Relaxed structures from a DFT study of interstitial Cu at the Al core of the 30° Shockley partial in AlSb (F-43m)

They can include metastable forms and reference structures, such as a clean host or a free molecule. Learned potentials proposed many of the starting structures, and made any amorphous part.

The defect in the dipole's cell (Al288CuSb288, charge +3), relaxed in r2SCAN:
577
Lattice="23.3494 -21.4254 1.0394 22.1577 21.4254 -0.9375 0 0 17.4789" pbc="T T T"
Sb 13.609 10.253 -0.4
Al 16.151 11.129 -0.264
Al 31.292 11.145 -0.333
Sb 18.725 6.69 -0.214
Sb 26.305 6.677 -0.182
Al 21.253 7.568 -0.18
Al 28.821 7.56 -0.24
Sb 21.225 10.244 -0.196
Sb 28.787 10.232 -0.246
Al 23.75 11.128 -0.192
Sb 16.184 13.814 -0.235
Sb 23.752 13.805 -0.154
Al 18.722 14.699 -0.161
Al 26.271 14.694 -0.188
Al 18.795 4.016 -0.14
Al 26.379 4.005 -0.121
Sb 18.79 17.38 -0.064
Sb 26.297 17.371 -0.102
Al 23.999 0.44 0.04
Al 16.569 0.463 0.047
Al 21.328 18.289 -0.044
Sb 14.114 -0.483 0.135
Al 29.256 -3.111 0.241
Al 14.139 -3.164 0.298
Sb 31.913 -7.548 0.423
Sb 34.434 -3.909 0.364
Al 11.683 -6.863 0.498
Sb 11.709 -4.233 0.505
Sb 9.133 -7.626 0.637
Al 34.463 -6.665 0.555
Al 6.643 -3.144 0.765
Al 37.081 -3.089 0.919
Sb 6.696 -0.451 0.928
Al 4.248 0.494 1.043
Sb 44.893 -0.454 1.169
Al 42.395 0.462 1.241
Sb 4.607 3.15 1.317
Sb 37.306 -0.389 1.401
Al 7.177 4.019 1.391
Cu 34.997 -1.546 1.476
Sb 7.236 6.698 1.495
Al 37.578 4.078 1.614
Sb 37.62 6.739 1.66
Al 9.788 7.549 1.702
Sb 12.436 3.079 1.824
Sb 35.07 3.248 1.795
Al 32.585 7.625 1.804
Sb 32.566 10.283 1.829
Al 12.342 11.158 1.765
Sb 14.907 6.687 1.867
Sb 30.093 6.683 1.938
Sb 17.426 10.25 1.933
Al 27.527 11.12 1.946
Sb 10.433 -0.664 1.994
Al 14.964 4.009 1.952
Al 30.152 4.008 2.003
Sb 22.52 6.679 2.013
Al 17.442 7.57 1.958
Al 25.041 7.563 2.003
Sb 25.008 10.237 1.989
Al 19.959 11.132 1.987
Sb 19.976 13.812 2.027
Sb 27.518 13.792 1.98
Al 22.504 14.702 2.041
Sb 32.682 -0.456 2.105
Sb 20.071 3.121 2.067
Sb 27.647 3.115 2.069
Al 22.593 4.005 2.08
Sb 22.559 17.381 2.137
Al 25.083 18.288 2.108
Sb 25.303 -0.452 2.22
Al 27.812 0.446 2.181
Al 20.234 0.452 2.243
Sb 17.727 -0.444 2.292
Al 12.818 0.453 2.253
Sb 20.399 -18.287 2.397
Al 22.922 -17.381 2.354
Sb 22.993 -14.707 2.445
Sb 22.926 -4.008 2.375
Al 17.875 -3.117 2.404
Al 25.448 -3.124 2.381
Al 17.974 -13.801 2.508
Al 25.522 -13.817 2.452
Sb 17.977 -11.131 2.536
Sb 25.547 -11.139 2.485
Al 28.079 -10.259 2.532
Al 20.495 -10.243 2.486
Sb 20.47 -7.569 2.467
Sb 28.068 -7.58 2.501
Al 22.991 -6.683 2.451
Sb 15.374 -4.026 2.498
Sb 30.537 -4.02 2.473
Al 33.06 -3.127 2.55
Al 15.419 -6.701 2.55
Al 30.601 -6.699 2.588
Al 10.397 -3.278 2.616
Sb 33.163 -11.177 2.691
Al 12.935 -10.283 2.676
Sb 12.919 -7.622 2.709
Al 35.049 0.746 2.689
Sb 35.727 -7.564 2.767
Al 7.872 -6.751 2.836
Sb 7.883 -4.087 2.9
Al 38.276 -6.714 2.986
Al 8.16 0.465 2.998
Sb 38.334 -4.032 3.092
Al 40.893 -3.142 3.169
Sb 3.078 -0.454 3.235
Al 0.587 0.466 3.302
Sb 41.144 -0.468 3.407
Al 38.664 0.438 3.613
Sb 8.498 3.089 3.559
Sb 38.803 3.129 3.766
Al 11.076 3.915 3.942
Sb 11.071 6.619 3.917
Al 36.369 7.616 3.864
Al 33.875 4.183 3.999
Sb 33.832 6.819 3.994
Al 13.606 7.552 4.03
Sb 13.61 10.248 3.975
Al 31.307 11.144 4.033
Al 28.828 7.574 4.125
Sb 28.794 10.245 4.121
Al 16.149 11.132 4.109
Sb 16.176 13.818 4.147
Sb 16.251 3.119 4.177
Sb 31.432 3.11 4.173
Al 18.785 4.006 4.234
Al 26.381 4.006 4.248
Sb 18.718 6.682 4.158
Sb 26.314 6.679 4.185
Al 21.248 7.565 4.191
Sb 21.226 10.243 4.173
Al 23.751 11.131 4.177
Sb 23.764 13.81 4.215
Al 18.714 14.7 4.215
Al 26.286 14.702 4.181
Sb 23.87 3.115 4.273
Sb 18.774 17.38 4.321
Sb 26.34 17.383 4.264
Al 21.309 18.285 4.333
Sb 29.036 -0.456 4.403
Sb 21.533 -0.447 4.415
Al 24.037 0.444 4.395
Al 31.539 0.425 4.392
Al 16.403 0.455 4.445
Sb 24.164 -18.282 4.537
Al 26.702 -17.377 4.548
Al 19.154 -17.385 4.598
Sb 26.78 -14.702 4.642
Al 21.736 -13.812 4.636
Sb 24.259 -7.572 4.645
Sb 19.148 -4.012 4.585
Sb 26.728 -4.017 4.588
Al 21.658 -3.119 4.552
Al 29.253 -3.12 4.637
Sb 13.875 -0.464 4.562
Sb 19.216 -14.708 4.68
Al 29.321 -13.82 4.71
Sb 21.752 -11.135 4.67
Sb 29.357 -11.137 4.731
Al 16.721 -10.249 4.732
Al 24.278 -10.249 4.666
Sb 16.697 -7.58 4.72
Al 19.209 -6.686 4.654
Al 26.788 -6.693 4.674
Al 14.096 -3.134 4.672
Sb 14.215 -11.156 4.828
Sb 31.912 -7.559 4.795
Sb 34.48 -3.916 4.785
Al 31.898 -10.256 4.853
Al 11.624 -6.69 4.875
Al 34.444 -6.626 4.906
Sb 11.587 -3.993 4.889
Sb 9.127 -7.613 5.006
Al 6.708 -3.15 5.13
Sb 6.973 -0.467 5.238
Al 37.062 -3.109 5.269
Al 35.106 0.721 5.299
Al 4.446 0.462 5.373
Sb 44.821 -0.457 5.563
Al 42.325 0.458 5.649
Sb 4.637 3.134 5.676
Al 7.196 4.009 5.741
Sb 37.413 -0.484 5.763
Sb 7.247 6.691 5.852
Al 37.604 4.1 5.968
Sb 37.629 6.756 6.035
Sb 35.114 3.248 6.138
Al 9.794 7.549 6.065
Al 12.34 11.169 6.133
Sb 12.395 3.053 6.217
Sb 14.894 6.668 6.243
Al 32.58 7.633 6.206
Sb 32.565 10.289 6.21
Al 14.941 3.984 6.331
Al 30.145 4.013 6.341
Sb 30.087 6.687 6.303
Al 17.433 7.559 6.328
Sb 17.423 10.24 6.302
Al 27.526 11.115 6.316
Sb 20.077 3.122 6.434
Sb 27.642 3.113 6.436
Al 22.597 4.005 6.448
Sb 22.523 6.679 6.381
Al 25.044 7.562 6.369
Sb 25.008 10.235 6.358
Al 19.956 11.126 6.356
Sb 19.98 13.806 6.393
Sb 27.513 13.786 6.356
Al 22.507 14.7 6.406
Sb 32.967 -0.405 6.509
Sb 22.568 17.38 6.496
Al 25.091 18.292 6.463
Sb 25.273 -0.456 6.605
Sb 17.757 -0.449 6.593
Al 27.774 0.441 6.576
Al 20.256 0.452 6.575
Al 22.91 -17.38 6.728
Sb 20.386 -18.29 6.774
Sb 22.988 -14.705 6.816
Al 25.516 -13.808 6.824
Sb 20.468 -7.567 6.844
Al 22.989 -6.684 6.824
Sb 15.376 -4.032 6.838
Sb 22.922 -4.009 6.751
Sb 30.584 -3.991 6.845
Al 17.876 -3.121 6.757
Al 25.443 -3.126 6.754
Al 12.663 0.435 6.804
Al 17.981 -13.792 6.878
Sb 17.98 -11.123 6.912
Sb 25.548 -11.131 6.855
Al 20.497 -10.24 6.86
Al 28.082 -10.249 6.905
Sb 28.079 -7.568 6.872
Al 15.425 -6.706 6.905
Al 33.115 -3.06 6.899
Al 12.935 -10.287 7.011
Sb 12.923 -7.626 7.003
Al 30.613 -6.676 6.954
Sb 33.164 -11.179 7.059
Sb 35.71 -7.557 7.122
Al 7.866 -6.761 7.214
Al 10.372 -3.273 7.191
Sb 7.861 -4.101 7.307
Al 38.256 -6.703 7.364
Sb 38.305 -4.019 7.475
Al 40.863 -3.132 7.549
Sb 3.125 -0.448 7.528
Al 0.628 0.467 7.619
Al 8.001 0.493 7.554
Sb 10.367 -0.657 7.808
Sb 41.057 -0.454 7.828
Al 38.555 0.482 7.996
Sb 8.46 3.12 7.951
Sb 38.786 3.155 8.145
Al 36.361 7.628 8.235
Al 11.054 3.931 8.325
Sb 11.062 6.63 8.29
Sb 13.608 10.252 8.342
Al 33.863 4.07 8.353
Sb 33.852 6.737 8.356
Al 13.6 7.557 8.4
Al 31.292 11.144 8.405
Sb 16.271 3.12 8.544
Sb 31.388 3.141 8.535
Sb 18.725 6.69 8.527
Al 28.821 7.56 8.497
Sb 21.225 10.244 8.544
Sb 28.787 10.232 8.491
Al 16.149 11.129 8.476
Al 23.75 11.128 8.547
Sb 16.18 13.813 8.507
Al 31.59 0.482 8.632
Sb 23.867 3.113 8.645
Al 18.795 4.016 8.6
Al 26.381 4.003 8.618
Sb 26.306 6.676 8.556
Al 21.253 7.568 8.56
Sb 23.753 13.805 8.587
Al 18.718 14.699 8.578
Al 26.271 14.694 8.552
Sb 26.297 17.37 8.638
Sb 29.089 -0.448 8.743
Sb 18.789 17.379 8.675
Al 21.327 18.287 8.695
Sb 21.488 -0.445 8.796
Al 24 0.44 8.775
Al 16.569 0.463 8.787
Sb 24.175 -18.282 8.896
Al 26.713 -17.38 8.903
Al 21.643 -3.118 8.922
Sb 14.114 -0.482 8.875
Al 19.146 -17.383 8.975
Sb 26.785 -14.705 9.002
Al 21.734 -13.812 9.009
Sb 21.756 -11.136 9.04
Al 24.28 -10.247 9.037
Sb 24.264 -7.57 9.014
Al 19.195 -6.682 9.026
Al 26.792 -6.687 9.041
Sb 19.129 -4.006 8.956
Sb 26.736 -4.01 8.954
Al 14.139 -3.164 9.037
Al 29.263 -3.115 8.992
Sb 19.215 -14.707 9.053
Al 29.328 -13.83 9.072
Sb 29.358 -11.145 9.097
Al 16.708 -10.246 9.103
Sb 16.68 -7.574 9.094
Sb 14.191 -11.13 9.2
Al 31.897 -10.257 9.219
Sb 31.908 -7.561 9.163
Al 11.684 -6.863 9.237
Sb 11.709 -4.233 9.244
Sb 34.463 -3.915 9.156
Al 34.439 -6.62 9.27
Sb 9.134 -7.627 9.376
Al 6.643 -3.144 9.505
Al 37.019 -3.068 9.65
Sb 6.696 -0.452 9.668
Al 4.249 0.494 9.783
Sb 44.899 -0.456 9.907
Al 42.4 0.454 9.978
Sb 37.19 -0.409 10.121
Sb 4.608 3.149 10.057
Al 7.177 4.019 10.13
Sb 7.236 6.697 10.234
Al 37.577 4.09 10.358
Sb 37.621 6.749 10.402
Al 9.788 7.55 10.442
Sb 35.072 3.262 10.547
Al 32.583 7.629 10.544
Al 12.339 11.17 10.502
Sb 12.437 3.079 10.564
Sb 14.906 6.689 10.608
Sb 32.566 10.287 10.568
Sb 10.433 -0.664 10.733
Al 14.964 4.01 10.692
Al 30.152 4.014 10.741
Sb 30.091 6.687 10.675
Al 17.442 7.571 10.698
Al 25.042 7.562 10.741
Sb 25.009 10.237 10.728
Sb 17.425 10.251 10.674
Al 19.958 11.132 10.727
Al 27.528 11.119 10.684
Sb 27.519 13.791 10.719
Sb 20.071 3.121 10.806
Sb 27.648 3.114 10.806
Al 22.593 4.005 10.818
Sb 22.521 6.679 10.752
Sb 19.975 13.812 10.766
Al 22.503 14.702 10.78
Al 25.082 18.288 10.848
Sb 32.738 -0.452 10.856
Al 27.804 0.442 10.916
Sb 22.558 17.381 10.876
Sb 25.296 -0.453 10.957
Sb 17.728 -0.443 11.031
Al 12.818 0.454 10.993
Al 20.235 0.452 10.981
Sb 20.401 -18.292 11.136
Al 22.921 -17.382 11.093
Sb 22.923 -4.008 11.113
Al 17.875 -3.117 11.143
Al 25.444 -3.124 11.116
Sb 22.994 -14.707 11.184
Al 17.974 -13.796 11.248
Al 25.522 -13.817 11.192
Sb 25.546 -11.139 11.224
Al 20.496 -10.241 11.226
Sb 20.47 -7.568 11.207
Sb 28.069 -7.579 11.24
Al 22.991 -6.683 11.19
Sb 15.374 -4.025 11.238
Sb 30.556 -4.011 11.215
Sb 17.978 -11.127 11.276
Al 28.079 -10.257 11.271
Al 15.419 -6.7 11.29
Al 30.599 -6.689 11.32
Al 33.078 -3.076 11.261
Sb 33.163 -11.178 11.43
Al 12.934 -10.281 11.416
Sb 12.919 -7.619 11.449
Al 10.398 -3.278 11.355
Al 35.047 0.725 11.354
Sb 35.713 -7.557 11.485
Al 7.872 -6.752 11.575
Sb 7.883 -4.087 11.639
Al 38.26 -6.705 11.718
Al 8.16 0.465 11.738
Sb 38.323 -4.023 11.809
Al 40.883 -3.141 11.904
Sb 3.08 -0.455 11.975
Al 0.589 0.466 12.04
Sb 41.149 -0.471 12.142
Al 38.652 0.407 12.25
Sb 8.499 3.09 12.299
Sb 38.802 3.105 12.494
Al 36.366 7.619 12.604
Al 11.076 3.916 12.682
Al 33.866 4.189 12.738
Sb 11.072 6.621 12.656
Sb 33.828 6.825 12.735
Sb 13.607 10.255 12.713
Al 13.604 7.557 12.77
Al 16.147 11.137 12.848
Al 31.307 11.145 12.774
Sb 16.252 3.119 12.917
Sb 31.423 3.116 12.911
Sb 18.719 6.682 12.897
Sb 26.314 6.68 12.924
Al 21.249 7.565 12.931
Al 28.828 7.576 12.864
Sb 21.226 10.243 12.913
Sb 28.794 10.247 12.86
Al 23.752 11.13 12.917
Sb 16.17 13.825 12.879
Al 26.286 14.701 12.92
Sb 23.869 3.115 13.012
Al 18.786 4.006 12.973
Al 26.38 4.006 12.984
Sb 23.764 13.81 12.954
Al 18.71 14.7 12.952
Sb 26.34 17.383 13.003
Sb 29.012 -0.455 13.145
Al 24.035 0.444 13.133
Al 31.508 0.423 13.055
Sb 18.77 17.38 13.056
Al 21.306 18.285 13.071
Sb 21.531 -0.447 13.155
Al 16.405 0.455 13.184
Sb 24.165 -18.282 13.276
Al 19.145 -17.39 13.332
Al 26.703 -17.377 13.287
Sb 19.147 -4.012 13.324
Sb 26.719 -4.019 13.324
Al 21.657 -3.12 13.291
Sb 13.876 -0.464 13.301
Sb 19.216 -14.712 13.418
Sb 26.781 -14.702 13.381
Al 21.734 -13.814 13.375
Al 29.321 -13.819 13.448
Sb 21.752 -11.137 13.409
Al 24.277 -10.25 13.405
Sb 24.258 -7.573 13.384
Al 19.209 -6.685 13.394
Al 26.787 -6.694 13.411
Al 14.096 -3.134 13.412
Al 29.239 -3.118 13.356
Sb 29.357 -11.136 13.469
Al 16.72 -10.248 13.471
Sb 16.697 -7.579 13.46
Sb 31.911 -7.557 13.527
Sb 34.474 -3.909 13.505
Sb 14.214 -11.153 13.569
Al 31.898 -10.253 13.588
Al 11.624 -6.689 13.615
Al 34.439 -6.615 13.627
Sb 11.588 -3.993 13.629
Sb 9.128 -7.613 13.746
Al 6.709 -3.15 13.87
Al 37.05 -3.104 13.985
Sb 6.973 -0.467 13.978
Al 35.106 0.732 13.963
Al 4.446 0.463 14.114
Sb 44.822 -0.457 14.302
Sb 37.41 -0.48 14.446
Al 42.326 0.458 14.378
Sb 4.638 3.135 14.416
Al 7.196 4.01 14.48
Sb 7.247 6.692 14.591
Al 37.602 4.092 14.689
Sb 37.631 6.749 14.77
Al 9.795 7.551 14.805
Sb 35.114 3.241 14.868
Al 32.579 7.634 14.947
Al 12.339 11.175 14.873
Sb 12.396 3.053 14.957
Sb 14.894 6.669 14.981
Sb 30.085 6.693 15.044
Sb 17.423 10.242 15.039
Sb 32.564 10.291 14.953
Al 14.941 3.984 15.07
Al 30.139 4.021 15.071
Sb 22.524 6.679 15.121
Al 17.433 7.56 15.067
Al 25.044 7.561 15.108
Sb 25.008 10.235 15.098
Al 19.957 11.126 15.094
Al 27.527 11.115 15.057
Sb 19.979 13.807 15.131
Sb 27.513 13.786 15.096
Al 22.506 14.701 15.145
Sb 32.955 -0.382 15.195
Sb 20.078 3.121 15.174
Sb 27.638 3.116 15.176
Al 22.598 4.005 15.188
Sb 22.567 17.381 15.234
Al 25.091 18.292 15.202
Sb 25.264 -0.456 15.349
Sb 17.758 -0.449 15.333
Al 27.761 0.444 15.312
Al 20.257 0.452 15.316
Sb 20.385 -18.29 15.508
Al 22.909 -17.379 15.466
Sb 22.92 -4.01 15.491
Al 17.877 -3.121 15.498
Al 25.439 -3.126 15.491
Al 12.664 0.435 15.544
Sb 22.988 -14.705 15.555
Al 17.98 -13.794 15.614
Al 25.517 -13.808 15.564
Sb 25.548 -11.131 15.594
Al 20.496 -10.241 15.599
Al 28.083 -10.248 15.643
Sb 20.468 -7.568 15.584
Sb 28.081 -7.568 15.611
Al 15.425 -6.706 15.645
Al 22.988 -6.685 15.564
Sb 15.377 -4.032 15.579
Sb 30.563 -3.99 15.57
Al 33.074 -3.027 15.574
Sb 17.979 -11.125 15.651
Sb 12.923 -7.626 15.744
Al 30.615 -6.673 15.683
Sb 33.165 -11.175 15.797
Al 12.934 -10.286 15.751
Sb 35.71 -7.543 15.853
Al 10.372 -3.273 15.93
Al 7.866 -6.761 15.954
Sb 7.861 -4.101 16.046
Al 38.259 -6.701 16.103
Sb 38.303 -4.012 16.193
Al 40.867 -3.131 16.287
Sb 3.123 -0.447 16.268
Al 8.001 0.493 16.293
Al 0.625 0.468 16.359
Sb 10.368 -0.657 16.547
Sb 41.066 -0.455 16.564
Al 38.567 0.482 16.644
Sb 8.461 3.12 16.69
Sb 38.783 3.15 16.873
Sb 11.062 6.63 17.029
Al 36.364 7.622 16.97
Al 11.054 3.931 17.064
Al 33.862 4.063 17.074
Sb 33.854 6.731 17.096
Al 13.601 7.556 17.138
Al 31.581 0.494 17.304
Sb 16.272 3.119 17.283
Sb 31.383 3.15 17.268
Sb 23.866 3.113 17.386
Sb 21.487 -0.446 17.538
Sb 29.087 -0.444 17.48
Sb 24.174 -18.281 17.635
Al 26.713 -17.379 17.643
Al 19.146 -17.386 17.709
Sb 26.787 -14.702 17.741
Al 21.733 -13.814 17.748
Sb 19.13 -4.007 17.697
Sb 26.733 -4.011 17.693
Al 21.644 -3.118 17.663
Sb 19.213 -14.71 17.79
Al 29.33 -13.827 17.811
Sb 21.755 -11.137 17.779
Sb 29.362 -11.139 17.837
Al 16.708 -10.249 17.842
Al 24.28 -10.248 17.776
Sb 16.68 -7.576 17.833
Sb 24.265 -7.571 17.753
Al 19.195 -6.683 17.766
Al 26.793 -6.688 17.779
Sb 14.191 -11.135 17.939
Al 31.903 -10.253 17.958
